CrSc2SbO8 in Cmmm, calcium replacing scandium, substituted fraction x = 1/8 by DD-RSH-CAM (remark: doubtful) => calculated widest gap near the Fermi level 0.483 eV, net spin moment of the cell 3 μB